First-principles data

tetragonal hafnium niobium nitride HfNb2N3 (I4/mmm), [001] axis strained uniaxially by +2% | PET-MAD-S 1.6 (machine-learned potential) | E_strain 4.663 meV/atom | tension-positive uniaxial stress 6.643 GPa
monoclinic RuFeTe2Se2 (P2/m), (100) plane strained biaxially by +1.5%, remaining dimensions unchanged | DFT-r2SCAN (remark: doubtful) | E_strain 7.298 meV/atom | ⟨σ_∥⟩ (tension positive) 3.888 GPa
rhombohedral ordered GaP0.6As0.4 (R3m), [0001] axis strained uniaxially by +1% | CHGNet 0.3.0 (machine-learned potential) | E_strain 0.428 meV/atom | tension-positive uniaxial stress 0.617 GPa
orthorhombic cadmium zinc tin oxide CdZnSnO4 (Pmma), [001] axis strained uniaxially by +1.5% | DFT-PBEsol | E_strain 0.996 meV/atom | tension-positive uniaxial stress 1.732 GPa
trigonal Co4Cu3 intermetallic (P3m1), [1-100], [11-20] shear strain component = +3% | MEAM (force field) | E_strain 2.474 meV/atom | shear stress τ 2.311 GPa
β-Li2BeSiO4, [010] axis strained uniaxially by +1.5% | optB88-vdW (remark: doubtful: the cell isn't fully relaxed) | E_strain 0.979 meV/atom | tension-positive uniaxial stress 2.064 GPa
monoclinic ordered Ge0.5Si2.5N4 (Pm), +0.8% (001) biaxial strain | PET-OMat-S (machine-learned potential) | E_strain 1.823 meV/atom | ⟨σ_∥⟩ (tension positive) 3.316 GPa
zinc-blende SiC, -2% (111) biaxial strain | PET-OMat-S (machine-learned potential) | E_strain 15.72 meV/atom | ⟨σ_∥⟩ (tension positive) -12.55 GPa
dhcp Cu, [11-20] axis strained uniaxially by +0.5% | EAM (force field) | E_strain 0.108 meV/atom | tension-positive uniaxial stress 0.577 GPa
O3-NaScO2 (R-3m), -1.5% (0001) biaxial strain | CHGNet 0.3.0 (machine-learned potential) | E_strain 4.403 meV/atom | ⟨σ_∥⟩ (tension positive) -3.954 GPa
wurtzite LiCl, -1.6% (0001) biaxial strain | MACE-MPA-0 (machine-learned potential) | E_strain 1.472 meV/atom | ⟨σ_∥⟩ (tension positive) -0.697 GPa
wurtzite AlN (P63mc), -0.8% biaxial strain in the (0001) plane | AM05 | E_strain 1.940 meV/atom | ⟨σ_∥⟩ (tension positive) -3.753 GPa
2H-Si0.5Ge0.5, [1-100] axis strained uniaxially by -2.25% | PET-MAD-S 1.6 (machine-learned potential) | E_strain 4.601 meV/atom | tension-positive uniaxial stress -3.031 GPa
cubic silver telluride AgTe3 (Im-3m), [111] axis strained uniaxially by -0.75% | DFT-PBE | E_strain 0.181 meV/atom | tension-positive uniaxial stress -0.268 GPa
monoclinic Ga5AlN5P (Cm), +1% strain along [010], no Poisson relaxation | DFT-PBE | E_strain 1.053 meV/atom | tension-positive uniaxial stress 2.723 GPa
NbWMo6 (Pmmm), +2.4% uniaxial strain along [100] | MACE-MPA-0 (machine-learned potential) | E_strain 12.10 meV/atom | tension-positive uniaxial stress 9.931 GPa